First-principles data

At the LDA level, the perovskite compound BaTiO3 ((001) film at 0% biaxial strain, space group R3m, pseudocubic axes a ≤ b, single domain at 0 K and fixed strain) (remark: the same calculation in r2SCAN+rVV10 missed its lab check; the cell is polar, so this may be a frozen ferroelectric's response) shows a lowest principal static permittivity of 53.9, a middle principal static permittivity of 108 and a highest principal static permittivity of 108. According to PBEsol ΔSCF on r2SCAN+rVV10 geometries, an O atom (in a molecule with no bond to the surface; bonded to C) of intact adsorbed CF3COOH on amorphous SiO2 with a surface Si-CH3 density of 4.1 nm⁻² (coverage 0.69 per nm²) (remark: not checked against measurements; one small patch, and a learned potential made the glass) has a core-level O 1s binding-energy shift (relative to O bonded to C in gaseous CF3COOH) of -1.77 eV. At the harmonic transition-state theory on rev-vdW-DF2 level, the reaction Rh(CH2CHCHCH2)(Cp)* + O* → Rh(CH2CHCHCH)(Cp)* + OH* on Rh(111) (remark: this method missed its lab check on barriers) shows a log10 of the forward rate constant in s⁻¹ (200 °C, per site at unit coverages) of -1.6, a log10 of the forward rate constant in s⁻¹ (300 °C, per site at unit coverages) of 0.9, a log10 of the forward rate constant in s⁻¹ (400 °C, per site at unit coverages) of 2.6 and a log10 of the backward rate constant in s⁻¹ (300 °C, per site at unit coverages) of -2.5. According to RPBE on r2SCAN+rVV10 geometries, a shorted capacitor of wurtzite GaN (0001) between Co(0001) electrodes (8 cation planes thick, hcp Co strained to fit the film, abrupt single-domain model) (remark: not checked against measurements; an electrode reconstructed) has an out-of-plane electric field in the film (negative if it opposes the polarization) of 2.6 MV/cm.